crystal	symmetry	functional	result	measured
Sr₈CoFe₇O₂₄	Pm3̄m, No. 221	r²SCAN+U	E_form -2.2 eV atom⁻¹	-
ZnGe(SO4)3	R3c	r²SCAN	Pugh's ductility index (B/G) 1.85; longitudinal wave speed c_L 6.20 km s⁻¹; transverse sound velocity 3.47 km s⁻¹; mean sound velocity v_m 3.87 km s⁻¹; Debye temperature 496 K; κ_ph,min 1.4 W/m-K	-
Ag₇Se₂S₂	Cm, No. 8	r²SCAN	mean Bader atomic volume of silver 19.6 Å^3; mean Bader atomic volume of selenium 25.5 Å^3; mean Bader atomic volume of sulfur 22.3 Å^3	-
Pb₃Cd₃(BO₃)₄	P6₃/m, No. 176	r²SCAN with spin–orbit coupling	valence-band spin splitting Δ_v 0.00 meV; VB spin-splitting coefficient α 0.00 eV Å; spin splitting Δ_CB 0.00 meV; CB spin-splitting coefficient α 0.00 eV Å	-
LaCuZnGe2	I-4m2	r²SCAN	calculated E_g 0.0 eV	-
BaWS₄	I4₁/a, No. 88	r²SCAN+rVV10	density of states effective mass for electrons 3.1 m_0; 300 K effective density of conduction-band states N_C 1.4e+20 cm⁻³; energy of the next conduction band above the lowest one 0.00 eV; m_h* 1.7 m_0; m_dh* 3.8 m_0; N_v at 300 K 1.8e+20 cm⁻³	-
Ti₃NiPd₂	Cmmm, No. 65	r²SCAN	3d-projected electron count per Ti site in the occupied bands 2.9; DOS-weighted average of E − E_F over occupied Ti 3d states -1.85 eV; 3d-projected electron count per Ni site in the occupied bands 8.8; DOS-weighted average of E − E_F over occupied Ni 3d states -2.26 eV; 4d-projected electron count per Pd site in the occupied bands 9.2; DOS-weighted average of E − E_F over occupied Pd 4d states -3.93 eV	-
Sc₂PtGa	P2₁/m, No. 11	r²SCAN	worst-axis ρ_0λ 41.0 ×10⁻¹⁶ Ω m²	-
PbMgCr₂O₈	P3̄m1, No. 164	r²SCAN shifted to the HSE06 gap	n_o(589 nm) 2.23; index of refraction along c at a wavelength of 589 nm 2.16	-
MnFe₂I₈	C2/m, No. 12	HSE06	maximum absolute local magnetic moment on Mn (atomic-sphere integration) 4.58 Bohr magnetons; maximum absolute local magnetic moment on Fe (atomic-sphere integration) 3.84 Bohr magnetons; maximum absolute local magnetic moment on I (atomic-sphere integration) 0.15 Bohr magnetons	-
TiCrRuGa	F4̄3m, No. 216	r²SCAN	absorptive part of the interband relative permittivity at 0.5 eV 6.1; absorptive part of the interband relative permittivity at 0.75 eV 6.1; absorptive part of the interband relative permittivity at 1 eV 6.6; absorptive part of the interband relative permittivity at 1.25 eV 19; absorptive part of the interband relative permittivity at 1.5 eV 27; absorptive part of the interband relative permittivity at 2 eV 28	-
SrCuGe	P-6m2	r²SCAN	spectral reflectance R(λ) at 450 nm 54 %; spectral reflectance R(λ) at 550 nm 67 %; spectral reflectance R(λ) at 633 nm 65 %; spectral reflectance R(λ) at 650 nm 64 %	-
FeNi₂Pd₆	P3̄, No. 147	r²SCAN	EFG V_zz (Fe) 0.10 ×10²¹ V/m²; η_Q(Fe) 0.00; EFG V_zz (Ni) 1.77 ×10²¹ V/m²; η_Q(Ni) 0.00; absolute value of the nuclear quadrupole coupling constant of nickel 6.93 MHz; highest Ni NQR frequency 3.46 MHz	-
IrInGa	P-62m	r²SCAN	E_form -0.3 eV atom⁻¹	-
Ba2MnTe2F2	P-4m2	r²SCAN+rVV10	mean net atomic charge of Ba from Bader analysis 1.57 e; mean net atomic charge of Mn from Bader analysis 0.91 e; mean net atomic charge of Te from Bader analysis -1.16 e; mean net atomic charge of F from Bader analysis -0.86 e	-
Ba₂MgAu₃In₄	P4̄m2, No. 115	r²SCAN	absorptive part of the interband relative permittivity at 0.5 eV 54; absorptive part of the interband relative permittivity at 0.75 eV 27; absorptive part of the interband relative permittivity at 1 eV 25; absorptive part of the interband relative permittivity at 1.25 eV 18; absorptive part of the interband relative permittivity at 1.5 eV 18; absorptive part of the interband relative permittivity at 2 eV 15	-
Ba2ZnBi5	I4mm	r²SCAN+rVV10	absorptive part of the interband relative permittivity at 3 eV 8.3; absorptive part of the interband relative permittivity at 5 eV 5.3	-
ZrSbSe	Immm	r²SCAN	ratio of absorption cross-section to particle volume for a small sphere suspended in water at wavelengths of 400 to 700 nm 11 μm²/μm³; ratio of absorption cross-section to particle volume for a small sphere suspended in water at wavelengths of 700 to 1350 nm 4.5 μm²/μm³	-
Ni2Pd5Au2	P-1	r²SCAN	plasma energy ħω_p 4.85 eV; RMS Fermi velocity 4.56 ×10⁵ m/s; interconnect figure of merit ρλ 12.3 ×10⁻¹⁶ Ω m²; smallest intraband plasma frequency 4.71 eV; maximum plasma frequency 5.01 eV; best-axis ρλ 11.2 ×10⁻¹⁶ Ω m²	-
KMnUS3	Cmcm	r²SCAN	density of states at the Fermi level 0.19 per eV per atom	-
Ca₂NiCuAs₂	P6̄m2, No. 187	r²SCAN	shear modulus G 43.4 GPa; E 110 GPa; Poisson's ratio 0.26; ρ 4.97 g/cm³; bulk modulus −V(∂P/∂V) 71.9 GPa; elastic anisotropy index Aᵁ 0.36	-
ZrO2	Pnma	r²SCAN	bulk elastic modulus 168 GPa	bulk modulus 316 GPa (OII)
BaPb₂As₂	R3̄m, No. 166	r²SCAN+rVV10	density of states at the Fermi level 0.004 per eV per atom	-
La₂SnS₅	Pbam, No. 55	HSE06	calculated E_g 0.6 eV	-
Sr2IO5	C2	HSE06	calculated E_g 1.7 eV	-
Y6Sb2PTe3	C2/m	r²SCAN+rVV10	mean net atomic charge of Y from Bader analysis 1.71 e; mean net atomic charge of Sb from Bader analysis -1.85 e; mean net atomic charge of P from Bader analysis -2.20 e; mean net atomic charge of Te from Bader analysis -1.46 e	-
HoAl₃C₃	P6₃/mmc, No. 194	r²SCAN	valence-band hole effective mass within the ab plane 1.0 m_0; hole effective mass along c 0.15 m_0	-
Ce₅Ir₄	Pnma, No. 62	r²SCAN	net spin moment with SOC 3.14 μB per formula unit	-
Mg₃ZnV₈O₁₆	C2, No. 5	r²SCAN+U	total magnetic moment per atom 0.0 μ_B/atom	-
AgSb₂TeSe₃	R3̄m, No. 166	r²SCAN+rVV10	worst-axis ρ_0λ 57.4 ×10⁻¹⁶ Ω m²	-
BaIn3Sn	Cmcm	r²SCAN	absorptive part of the interband relative permittivity at 3 eV 14; absorptive part of the interband relative permittivity at 5 eV 4.5	-
RbPb₂PuBr₈	P2/m, No. 10	r²SCAN+U	E_form -1.5 eV atom⁻¹	-